Simulation summary

We ran r²SCAN+rVV10 on the reaction B-O + H2S → B-SH + H-O of one molecule with one B-O bond in BPSG with an atomic ratio B:P:Si = 3:2:14 (modeled as Si28B6P4O75) (one B–O site (1.37 Å) chosen for a low transition state, B attacked and bonded to 3 O, O leaving and bonded to 1 B and 1 Si at 118° to the bond, measured in the product) (remark: the glass is a bond-switching model; the attacked bond doesn't fully break) and found that its d(B–O) between the attacked and leaving atoms is 1.66 Å, its B–S_mol distance at the attacked B is 1.92 Å, its distance between the attacking molecule's sulfur and the transferring hydrogen is 2.79 Å and its distance between the leaving O and the transferred H is 0.98 Å.

We ran rev-vdW-DF2 on the band of the Si-N stretch of NH bonded to Hf and Si (one mode per cell) at the reacting site after the step N-Hf(NH2)(NMe2)2* + NH3 → N-Hf(NH2)2(NMe2)* + HNMe2 (earlier: Hf(NMe2)4 binds at N-H and loses NMe2 as HNMe2, then NH3 replaces the grafted group's NMe2 with NH2, releasing HNMe2) on β-Si3N4(0001) with 6.0 NH2/nm² and 6.0 NH/nm² (slab model with a cell area of 1.5 nm²) (remark: the product may have lower forms) and found that its average interatomic distance in the bonds that stretch is 1.704 Å.

We ran r²SCAN+rVV10//rev-vdW-DF2 on PCH3 adsorbed on Al/Cu-terminated θ-CuAl2(101) (remark: the same calculation in rev-vdW-DF2 missed its lab check) and found that its formation energy (gas-phase references: CH4, PH3, H2) is -0.44 eV.

When a vacancy of Si next to interstitial H in alpha-quartz SiO2 in P3221 (net spin 1 μB at charge -2 and 0 μB at charge -3, in a metastable form at charge -2) is calculated with DFT-HSE06 (remark: one charge is never the lowest (negative U); an unsure charge correction; such values missed their lab check), the structural relaxation energy of the q = -2 state from the atomic positions of the q = -3 state is 1.20 eV, the Huang–Rhys factor in charge state -2, starting from the geometry of charge state -3 is 26, the ħΩ (charge -2, -2/-3 configuration coordinate) is 38 meV, the structural relaxation energy of the q = -3 state from the atomic positions of the q = -2 state is 1.41 eV, the Huang–Rhys factor in charge state -3, starting from the geometry of charge state -2 is 29 and the ħΩ (charge -3, -2/-3 configuration coordinate) is 42 meV.

When thermal atomic layer deposition of rhodium on Rh(211) with (EtCp)Rh(CHD) followed by O2 and then H2 (doses: 10 Pa for 2 s then 100 Pa for 10 s then 100 Pa for 10 s, with 5 s purges, chd: 1,3-cyclohexadiene) is calculated with a mean-field microkinetic model on optB88-vdW//rev-vdW-DF2 (worse than guessing on published processes) (remark: this model missed its lab check; every site acts as a step edge in the model; the precursor already loosens a ligand as it lands; the model has no sink for the precursor's carbon, so any that stays limits growth; saturation is unsure, as dense layers rebuild the surface; near this end, the cycles swing, perhaps falsely, and their mean is taken), the minimum temperature of the ALD window, scanned from 50 to 400 °C is 175 °C.

When an O vacancy near the interface of HfO2/SiO2 on Si(001) (model 2) (0.5 Å into the amorphous SiO2 from interface 1, the upper (001) face of Si against SiO2, total charge 0, reaction: Si-Si + H2O → Si-OH + H-Si) is calculated with RPBE (remark: one path at one site in one model; the bonds that change differ from those named; not checked against measurements), the formation energy of the initial state from the neutral site and gas-phase H2O is 0.02 eV, the apparent activation energy relative to the separated neutral site and gas-phase H2O is 2.55 eV and the final-state energy relative to the isolated neutral site and gas-phase H2O is 0.56 eV.

When an O atom (bonded to 1 In and 2 Ga; to 2 In and 1 Ga without the defect; 2.33 Å from the defect) at interstitial H (charge -1; as a hydroxyl; nearest metals Ga at 2.2 Å, In at 2.6 Å, Ga at 2.8 Å, Ga at 2.8 Å and Ga at 3.1 Å) in amorphous ternary oxide containing indium and gallium in a mole ratio of 1 to 5 is calculated with DFT-r2SCAN (remark: not checked against measurements; a learned potential made the glass; metals trap two of the electrons, and in HSE06 such forms are almost never as stable as charge +1; includes a lasting rearrangement of the glass; without the cell's charged background, about 0.2 eV higher per unit of positive charge; with the core hole its sign may differ), the initial-state O 1s core-level binding energy shift relative to the O average in the defect-free film is -0.27 eV and the initial-state ΔBE(O 1s) vs. the same atom without the defect is 0.32 eV.

When Mo on Zn's site in wurtzite ZnO in P63mc (charge +3, spin 1/2, about Cs symmetry, nucleus: O with 1 Mo at 1.79 Å and 2 Zn at 2.13 to 2.14 Å, 1.79 Å from the atom with the most spin) is calculated with DFT-HSE06, the l = 1 component of the spin population in the atom's PAW sphere is -0.026 electrons.

We ran rev-vdW-DF2 on an ordered monolayer of the thiol C6H6S (R-SH → RS* + ½ H2, R = phenyl) on bare (100)-oriented ZrN surface (areal density 3.18 nm⁻², 1-molecule supercell) (remark: not checked against measurements) and found that its energy of reaction per attached molecule starting from the unfunctionalised substrate and the gas (negative if downhill) is -2.38 eV, its reaction energy per unit area relative to the uncoated surface and gas-phase molecules (negative = favorable) is -7.6 eV/nm² and its substrate workfunction (WF) before SAM deposition is 2.73 eV.

When bcc W Σ5 (310)[001] symmetrical tilt grain boundary with Al impurity (replacing the least crowded tungsten atom, one solute atom for every 0.79 nm²) is calculated with DFT-r2SCAN (remark: this method missed its lab check), the solute binding energy relative to a substitutional site in bulk W, negative if bound is -0.06 eV.

We ran DFT (LDA) on halite-structured Al0.75Sc0.25N with a cation-site Ca occupancy of 2.08% and an anion-site O occupancy of 2.08% (relaxed lattice parameters and positions (zero stress), one Al35Sc12CaN47O SQS, no configurational averaging) (remark: not checked against measurements) and found that its lattice constant a is 4.154 Å.

When Al on Si's site next to P on Si's site in 3C-SiC in F-43m (3C polytype, charge 0, Cs symmetry, atom: the defect's P, with 4 C as neighbours) is calculated with RPBE at r²SCAN's lattice, the Einstein frequency along the stiffest axis (all other atoms fixed) is 531 cm⁻¹.